First-principles data

Calculations on SrRhAs (space group P2₁3) with DFT-r2SCAN yield a volume of 23.2 A^3/atom.
With r²SCAN+U, we obtain for La₂NiMnO₆ (space group P2₁/c) an electron DOS mass of 1.09 m₀, a minimum interband spacing to the next-higher band over near-edge electron states of 0.00 eV, an electron effective mass in the lightest direction of 1.09 m₀, a heaviest principal electron mass of 1.62 m₀, a vertical energy gap from the conduction band edge to the next band up of 1.40 eV and a hole DOS mass of 1.48 m₀.
With HSE06+D3, we obtain for In3Se2Cl5 (space group P3) a calculated energy gap of 3.16 eV.
Calculations on BaSnS₃ (space group Pnma) with DFT-r2SCAN yield a static k value of 16.3.
With DFT-r2SCAN, we obtain for Sc2TcAu (space group P4/mmm) a formation energy of -0.59 eV atom⁻¹.
Calculations on SrBiO₂Br (space group Cmcm) with DD-r²SCANH with spin-orbit coupling yield a calculated energy gap of 5.03 eV.
Calculations on CdIBr (space group Pmmn) with r²SCAN+rVV10 yield a formation energy of -0.82 eV atom⁻¹.
Calculations on Ag3TeI (space group Pmm2) with DFT-PBE yield a net magnetic moment μ of 0.00 μB per atom.
With DFT-r2SCAN, we obtain for Sr₄NiPdCu₂ (space group Pm) a volume of 31.1 A^3/atom.
With PBEsol with the coupling to phonons, we obtain for BaPtCdIn₂ (space group I4mm) a linear specific heat coefficient of 13.09 mJ/(mol K²).
With DFT-PBEsol, we obtain for Th₂CH₃ (space group P3̄m1) an ωln of 27.5 meV, a λL (clean limit) of 57 nm, a superconducting coherence length in the clean limit of 103 nm, a superconducting gap variation over the Fermi surface of 34 % and a λ⟨ω²⟩ of 1203 meV².
Calculations on Pb₂OBr₂ (space group Ibam) with r²SCAN+rVV10 yield a formation energy of -1.18 eV atom⁻¹. In experiments on Pb2OBr2 (phase not stated), the formation enthalpy is -511.7 kJ/mol (298 K).